At the PBEsol level, HfSi2C3 (Cmc21) (remark: doubtful) shows a mean distance from the Hf site to its 4 nearest neighbours of 2.205 Å.
According to PBEsol, Hf3Si3N8 (Pm) has a mean distance from the Hf site to its 4 nearest neighbours of 2.020 Å.
At the r2SCAN level, HfSiO4 (P2) shows a mean distance from the Hf site to its 4 nearest neighbours of 1.966 Å.
At the r2SCAN level, HfGeSi2O8 (C2) (remark: doubtful) shows a mean distance from the Hf site to its 4 nearest neighbours of 1.932 Å.